Calculated properties

Compound  Space group  Functional  Result  experiment
trigonal Bi₂Ca₂Sr  P3̄m1, no. 164  r2SCAN+rVV10 shifted to the HSE06 gap  refractive index at 589 nm (E ⊥ c) 4.20; refractive index n in the crystallographic c direction at λ = 589 nm 4.36  -
monoclinic FeAsO₂Cl  P2₁/m, no. 11  r2SCAN+U shifted to the HSE06 gap  refractive index at 589 nm for light polarized almost perpendicular to the bc plane 2.02; refractive index at 589 nm at 5° to the c axis 2.12; refractive index along the b axis at 589 nm 2.15  -
trigonal ZnBiRbF₆  P3̄1c, no. 163  r2SCAN shifted to the HSE06 gap  refractive index at 589 nm (E ⊥ c) 1.55; refractive index n in the crystallographic c direction at λ = 589 nm 1.51  -
tetragonal ZrCrSbO₆  P4₂nm, no. 102  r2SCAN+U shifted to the HSE06 gap  refractive index at 589 nm (E ⊥ c) 2.04; refractive index n in the crystallographic c direction at λ = 589 nm 2.17  -
Rb2CoBr4  Pnma  r2SCAN+U+rVV10 shifted to the HSE06 gap  refractive index na at 589 nm 1.75; refractive index along the b axis at 589 nm 1.75; refractive index n in the crystallographic c direction at λ = 589 nm 1.73  -
orthorhombic Cm₂O₂(CO₃)  Cmcm, no. 63  r2SCAN shifted to the HSE06 gap  refractive index na at 589 nm 1.91; refractive index along the b axis at 589 nm 1.99; refractive index n in the crystallographic c direction at λ = 589 nm 1.98  -
alpha-CdSO₄  -  r2SCAN shifted to the HSE06 gap  refractive index na at 589 nm 1.72; refractive index along the b axis at 589 nm 1.72; refractive index n in the crystallographic c direction at λ = 589 nm 1.73  -
TlCuPS3  P21/c  r2SCAN shifted to the HSE06 gap + spin-orbit coupling  refractive index along the b axis at 589 nm 2.68; RI at 589 nm (vibration direction 56° from a) 2.72; refractive index at 589 nm at 15° to the c axis 2.83  -
orthorhombic PbO  Fmm2, no. 42  r2SCAN+rVV10 shifted to the HSE06 gap  refractive index na at 589 nm 2.65; refractive index along the b axis at 589 nm 2.41; refractive index n in the crystallographic c direction at λ = 589 nm 2.59  PbO (litharge, P4/nmm): refractive index = 2.665 (at 589 nm, in the basal plane); PbO (tetragonal (litharge)): refractive index = 2.535 (single crystal, at 670.8 nm, along c, 298 K)
orthorhombic RuAsP  Pmn2₁, no. 31  r2SCAN shifted to the HSE06 gap  refractive index na at 589 nm 4.53; refractive index along the b axis at 589 nm 5.35; refractive index n in the crystallographic c direction at λ = 589 nm 5.02  -
orthorhombic ZnBiLiO₄  Imma, no. 74  r2SCAN shifted to the HSE06 gap  refractive index na at 589 nm 2.01; refractive index along the b axis at 589 nm 2.09; refractive index n in the crystallographic c direction at λ = 589 nm 2.17  -
orthorhombic NpNaK₂O₅  Immm, no. 71  r2SCAN shifted to the HSE06 gap  refractive index na at 589 nm 1.87; refractive index along the b axis at 589 nm 1.89; refractive index n in the crystallographic c direction at λ = 589 nm 1.90  -
monoclinic WSi₂O₆  C2/c, no. 15  r2SCAN+U shifted to the HSE06 gap  refractive index at 589 nm at 4° to the c axis 1.89; refractive index along the b axis at 589 nm 1.93; refractive index at 589 nm for light polarized almost perpendicular to the bc plane 1.96  -
orthorhombic TcCa₂LiN₄  Pmn2₁, no. 31  r2SCAN shifted to the HSE06 gap  refractive index na at 589 nm 2.56; refractive index along the b axis at 589 nm 2.52; refractive index n in the crystallographic c direction at λ = 589 nm 2.45  -
triclinic NaAt·2H₂O  P1̄, no. 2  r2SCAN+rVV10 shifted to the HSE06 gap  RI at 589 nm (vibration direction 13° from b) 1.74; RI at 589 nm (vibration direction 12° from a) 1.77; refractive index approximately perpendicular to (001) at a wavelength of 589 nm 1.78  -
monoclinic C₄H₃ClO₄  P2₁/c, no. 14  r2SCAN+rVV10 shifted to the HSE06 gap  refractive index at 589 nm at 36° to the c axis 1.67; refractive index along the b axis at 589 nm 1.69; RI at 589 nm (vibration direction 33° from a) 1.75  -
tetragonal Cr₂LaTlO₈  P4/nnc, no. 126  r2SCAN shifted to the HSE06 gap  refractive index at 589 nm (E ⊥ c) 2.28; refractive index n in the crystallographic c direction at λ = 589 nm 2.29  -
orthorhombic C₇H₆AgNO₂  Pna2₁, no. 33  r2SCAN+rVV10 shifted to the HSE06 gap  refractive index na at 589 nm 1.99; refractive index along the b axis at 589 nm 1.91; refractive index n in the crystallographic c direction at λ = 589 nm 1.82  -
orthorhombic Ag₂NaCsCl₄  I222, no. 23  r2SCAN+rVV10 shifted to the HSE06 gap  refractive index na at 589 nm 1.82; refractive index along the b axis at 589 nm 1.80; refractive index n in the crystallographic c direction at λ = 589 nm 1.76  -
monoclinic Cs₂CaAg₂(SCN)₆·2H₂O  P2₁/c, no. 14  r2SCAN+rVV10 shifted to the HSE06 gap  RI at 589 nm (vibration direction 34° from a) 1.73; refractive index at 589 nm at 30° to the c axis 1.92; refractive index along the b axis at 589 nm 2.01  -
tetragonal Ta₂SrO₆  P4/mmm, no. 123  r2SCAN shifted to the HSE06 gap  refractive index at 589 nm (E ⊥ c) 2.13; refractive index n in the crystallographic c direction at λ = 589 nm 2.12  -
Na3OsO5  P3121  r2SCAN shifted to the HSE06 gap  refractive index at 589 nm (E ⊥ c) 1.82; refractive index n in the crystallographic c direction at λ = 589 nm 2.27  -
trigonal RhMnRbCl₆  P312, no. 149  r2SCAN+U+rVV10 shifted to the HSE06 gap  refractive index at 589 nm (E ⊥ c) 1.89; refractive index n in the crystallographic c direction at λ = 589 nm 1.84  -
tetragonal AlGaAg₂O₄  I4̄, no. 82  r2SCAN shifted to the HSE06 gap  refractive index at 589 nm (E ⊥ c) 2.04; refractive index n in the crystallographic c direction at λ = 589 nm 2.03  -
rhombohedral Cs₂UB₂O₆  R3̄m, no. 166  r2SCAN+U shifted to the HSE06 gap  refractive index at 589 nm (E ⊥ c) 1.80; refractive index n in the crystallographic c direction at λ = 589 nm 1.70  -
tetragonal Li₂KSbS₄  I4̄2m, no. 121  r2SCAN shifted to the HSE06 gap  refractive index at 589 nm (E ⊥ c) 2.20; refractive index n in the crystallographic c direction at λ = 589 nm 2.15  -
K3UO4  P2/c  r2SCAN+U shifted to the HSE06 gap  RI at 589 nm (vibration direction 13° from a) 1.76; refractive index along the b axis at 589 nm 1.82; refractive index at 589 nm at 33° to the c axis 1.84  -
K2U2VSe6  C2/m  r2SCAN+rVV10 shifted to the HSE06 gap  refractive index along the b axis at 589 nm 0.88; refractive index na at 589 nm 3.23; index of refraction at 589 nm for light polarized perpendicular to the ab-plane 2.21  -
orthorhombic CaNa₄Cl₆  Cmcm, no. 63  r2SCAN shifted to the HSE06 gap  refractive index na at 589 nm 1.66; refractive index along the b axis at 589 nm 1.64; refractive index n in the crystallographic c direction at λ = 589 nm 1.64  -
tetragonal NaFrTe  P4/nmm, no. 129  r2SCAN shifted to the HSE06 gap + spin-orbit coupling  refractive index at 589 nm (E ⊥ c) 2.29; refractive index n in the crystallographic c direction at λ = 589 nm 2.30  -
α-Cu₂P₂O₇  -  r2SCAN shifted to the HSE06 gap  RI at 589 nm (vibration direction 27° from a) 1.64; refractive index at 589 nm at 48° to the c axis 1.83; refractive index along the b axis at 589 nm 1.85  -
monoclinic PaLiNaS₃  P2₁/m, no. 11  r2SCAN shifted to the HSE06 gap  RI at 589 nm (vibration direction 29° from a) 2.25; refractive index at 589 nm at 32° to the c axis 2.50; refractive index along the b axis at 589 nm 2.55  -